DFT results

Q: What does band alignment in G0W0 (on r2SCAN's bands) give for the monoclinic Lu2BiInS6 (001) surface in C2/m?
A: The ionisation energy by G0W0 at the most stable face is 7.50 eV and the electron affinity by G0W0 is 4.65 eV.